{"compound": "gas-phase protolysis Pt(CH3)3Cp + HCOOH → Pt(HCOO)(CH3)3 + CpH", "method": "r2SCAN-D4//ωB97X-D3(BJ)", "remark": "the same calculation in ωB97M-V missed its lab check on activation energies; the saddle lies below the separated products; part of the path wasn't followed, so the barrier may be higher", "ΔH‡ (298 K, singlet path, vs. separated reactants) [kJ/mol]": 33.2}
{"compound": "metathesis reaction Pt(CH2CHCH2)2 + Ga(CH3)3 → Pt(CH2CHCH2)(CH3) + Ga(CH2CHCH2)(CH3)2 in the gas phase", "method": "r2SCAN-D4//ωB97X-D3(BJ)", "remark": "not checked against measurements; the saddle lies below the separated products; a lower saddle may exist", "ΔH‡ (298 K, singlet path, vs. separated reactants) [kJ/mol]": 32.7}
{"compound": "gas-phase protolysis TaH2Cp2Cl + HCl → TaHCp2Cl2 + H2", "method": "PW6B95-D3(BJ)//ωB97X-D3(BJ)", "remark": "the same calculation in ωB97M-V missed its lab check on activation energies", "ΔH‡ (298 K, singlet path, vs. separated reactants) [kJ/mol]": 43.4}
{"compound": "gas-phase protolysis of the aluminum complex Al(CH3CH(CH3)O)(CH3)2 by CH3OH to give Al(CH3O)(CH3)2 + CH3CH(CH3)OH", "method": "ωB97M-V//ωB97X-D3(BJ)", "remark": "this method missed its lab check on activation energies; the saddle lies below the separated products", "ΔH‡ (298 K, singlet path, vs. separated reactants) [kJ/mol]": -64.0}